We ran r2SCAN on the C-H pair (C$_{\mathrm{O}}$–H$_{\mathrm{i}}$) in corundum (alumina) (charge state +3) (remark: such values missed their lab check, which had only other elements) and found that its initial-state Al 2p BE shift vs. pristine bulk (one atom, 2.0 Å from defect center) is 1.56 eV, its initial-state Al 2p BE shift vs. pristine bulk (one atom, 2.3 Å from defect center) is 1.55 eV, its initial-state Al 2p BE shift vs. pristine bulk (one atom, 2.4 Å from defect center) is 1.42 eV, its initial-state Al 2p BE shift vs. pristine bulk (one atom, 2.8 Å from defect center) is 1.43 eV and its initial-state Al 2p BE shift vs. pristine bulk (one atom, 3.0 Å from defect center) is 1.27 eV.